Calculated properties

Within PBEsol on HSE06 geometries, a F dopant on a C site in 3C-carborundum (F-43m, No. 216) (3C polytype, charge +2, spin 1/2, about C3v symmetry, nucleus: C with 4 Si at 1.87 to 1.89 Å, 3.57 Å from the atom with the most spin, mean of 3 alike) (remark: probably depends on the cell's size) is found to have an isotropic ¹³C hyperfine coupling a of 12.6 MHz, an axial ¹³C hyperfine coupling b (A∥ = a + 2b) of 0.06 MHz and a net spin on the atom (in its Voronoi cell) of 0.002 electrons.